First-principles data

1. the aqueous cleavage of the P-O bond of PH(O)(OCH2CH3)-OCH2CH3 by OH⁻, 3 further explicit waters, etchant at 1 mol/L, associative path: r2SCAN-D4/SMD//B3LYP-D4 (remark: this method missed its lab check) Gibbs energy of the reactant complex relative to the separated reactants (25 °C) 26.9 kJ/mol, Gibbs energy of the first transition state relative to the separated reactants (P-O forms, 25 °C) 64.5 kJ/mol, Gibbs energy of the intermediate relative to the separated reactants (adduct, 25 °C) 39.9 kJ/mol, Gibbs energy of the second transition state relative to the separated reactants (P-O breaks and 2 H transfers, 25 °C) 45.8 kJ/mol, Gibbs energy of the product complex relative to the separated reactants (25 °C) -68.9 kJ/mol
2. indium zinc oxide (amorphous, 1 In per 3 Zn), O atom (bonded to 1 In and 4 Zn; 2.64 Å from the defect) at an O vacancy holding one H (charge -1; as H on metal; the missing O was bonded to 2 In and 2 Zn; nearest metals Zn at 1.8 Å, In at 2.0 Å, In at 2.3 Å, Zn at 2.4 Å and Zn at 3.3 Å): r2SCAN (remark: such values missed their lab check; a learned potential made the glass; it may ionize in a larger cell; metals trap two of the electrons, and in HSE06 such forms are almost never as stable as charge +1) quadrupole coupling C_Q of ¹⁷O -3.02 MHz, field-gradient asymmetry η 0.80
3. Nb2InC MAX phase (P63/mmc), r2SCAN structure: LAK ballistic conductance per area (across the (0001) plane) 0.365 ×10¹⁵ S/m², ballistic conductance per area (across the (10-10) plane) 0.556 ×10¹⁵ S/m², ballistic conductance per area (across the (11-20) plane) 0.548 ×10¹⁵ S/m², ballistic conductance per area (across the (10-11) plane) 0.552 ×10¹⁵ S/m²
4. hydrogen interstitial (H_i) in a-In-Ga-Zn-O with In:Ga:Zn = 1:2:1, charge -1, as a hydroxyl whose O is bonded to Ga at 1.96 Å, Zn at 2.06 Å, with the next O 1.99 Å from H: r2SCAN (remark: a learned potential made the glass; this method's wavenumbers just missed their lab check) harmonic O-H stretch wavenumber 3652 cm-1, O-H bond length 0.969 Å, Bader charge of H 0.60 e
5. surface reaction NiCl2_ads → NiCl_ads + Cl_ads on NiAl(110), Al/Ni termination: harmonic transition-state theory on r2SCAN+rVV10//rev-vdW-DF2 (remark: the same calculation in rev-vdW-DF2 missed its lab check on barriers) log10 of the forward rate constant in s⁻¹ (200 °C) 10.1, log10 of the forward rate constant in s⁻¹ (300 °C) 10.4, log10 of the forward rate constant in s⁻¹ (400 °C) 10.7, log10 of the backward rate constant in s⁻¹ (300 °C, per site at unit coverages) 11.5, log10 of the reaction probability per collision from the gas (300 °C) 0.0
6. clean W(110) surface, S atom (in C4H9S; bonded to C, and to 3 W of the surface) of reacted BuSH (split into C4H9S (on W) and H (on W)), coverage 0.88 per nm²: r2SCAN ΔSCF on r2SCAN+rVV10 geometries (remark: its lab check passed, but had no case like this; other products may be lower) core-level S 2p3/2 binding energy (from the Fermi level, calibrated to one measured line) 162.96 eV
7. wurtzite ZnO (P63mc), Ca on Zn's site, neutral, 1e20 defects/cm³, 300 K, relaxation-time approximation: HSE06 (partly with r2SCAN force constants) + T-matrix and Boltzmann transport (remark: the same calculation in r2SCAN missed its lab check) phonon frequency (below which 50% of the heat is carried) 2.0 THz, phonon mean free path (below which 50% of the heat is carried) 150 nm
8. (11-24)[1-100] STGB in hcp Re: r2SCAN radius of the largest interstitial hole, to the nearest nucleus 1.98 Å
9. gallium zinc oxide (amorphous, 1 Ga per 1 Zn), O atom (bonded to 2 Ga and 2 Zn; 3.13 Å from the defect) at an O vacancy holding one H (charge +1; as H on metal; the missing O was bonded to 2 Ga and 2 Zn; nearest metals Zn at 1.8 Å, Zn at 2.0 Å, Ga at 2.5 Å, Zn at 3.0 Å and Ga at 3.0 Å): r2SCAN (remark: such values missed their lab check; a learned potential made the glass; the sign means little, as η is near 1) quadrupole coupling C_Q of ¹⁷O 2.81 MHz, field-gradient asymmetry η 0.92
10. SiOCH, modeled as methylated amorphous SiO2 with 2.8 Si-CH3 and 1.4 OH per nm², reaction O-H* + Hf(NMe2)4 → O-Hf(NMe2)3* + HNMe2 (Hf(NMe2)4 = tetrakis(dimethylamido)hafnium) at a full inhibitor layer of butylphosphonic acid (bound by BuPO3H2 + OH* → PC4H10O3* + H2O; 0.7 per nm²), 1.45 nm² cell, gas at 10 Pa: transition-state theory on HSE06-D3(BJ)//r2SCAN+rVV10 (remark: not checked against measurements; from a constrained structure, not a true saddle; one patch of a glass that a learned potential made; the slab may have a lower form; the top may be a constrained point on the way into the layer; with estimated vibrations) log10 of the rate constant of the reaction from the adsorbed state in s⁻¹ (250 °C) 5.1
11. the gas-phase dissociative ionization e⁻ + SeMe(CF3) → SeMe + CF3⁺ + 2 e⁻: PBE0-D3(BJ)//ωB97X-D3(BJ) (remark: not checked against measurements) thermochemical threshold energy at 0 K 11.73 eV
12. the aqueous cleavage of the Si-H bond of SiH(SiH3)2-H (a cluster model of silicon) by F⁻, 3 further explicit waters, etchant at 1 mol/L, associative path: LC-ωPBE-D3(BJ)/SMD//B3LYP-D4 (remark: this method missed its lab check) Gibbs energy barrier at 25 °C (largest rise from the reactants or any minimum reached first) 121.9 kJ/mol, log10 of the Eyring rate per bond in s⁻¹ (25 °C, 1 mol/L of etchant) -8.6
13. monoclinic gallium sesquioxide, nitrogen at the oxygen position, on the O site with 3 Ga neighbours at a mean 1.91 Å, net spin 1 μB at charge +2 and 0 μB at charge +1, in a metastable form at charge +1: r2SCAN (remark: this method missed its lab check) transition level above valence band (+2/+1) 1.21 eV, transition level below conduction band (+2/+1) 1.81 eV
14. the reaction NH3* → NH2* + H* on Mo(110) precovered with 7.1 F per nm², 1.12 nm² cell: optB88-vdW//rev-vdW-DF2 (remark: the same calculation in rev-vdW-DF2 missed its lab check on clean surfaces' barriers; the barrier may be too high, as the path starts above the reactants' lowest state; the layer rearranges into a higher form than its reference, and a lower one may exist) activation barrier from the adsorbed reactant 1.08 eV, reverse activation barrier from the separately adsorbed products 1.37 eV, energy of the transition state less that on the clean surface, both relative to the gas 0.27 eV
15. β-trisilicon tetranitride (P6_3/m), strontium at the silicon position: DD-RSH-CAM (remark: this charge state isn't settled) distance from the Sr atom to its nearest neighbour, N (charge +4) 2.40 Å, displacement of the Sr atom from the lattice site (charge +4) 2.57 Å, distance from the Sr atom to its nearest neighbour, N (charge +3) 2.38 Å, displacement of the Sr atom from the lattice site (charge +3) 2.49 Å, distance from the Sr atom to its nearest neighbour, N (charge -1) 2.33 Å, displacement of the Sr atom from the lattice site (charge -1) 2.23 Å
16. YCo2Si2 (I4/mmm), (001) top surface, current in that plane and perpendicular to [100], single crystal with fully diffuse surfaces: r2SCAN + a Boltzmann size-effect model (remark: not checked against measurements; its bulk resistivity comes from a calculation that missed its lab check) thin-film resistivity at 295 K (5 nm thick) 33.8 μΩ cm, thin-film resistivity at 295 K (10 nm thick) 26.1 μΩ cm, thin-film resistivity at 295 K (20 nm thick) 21.4 μΩ cm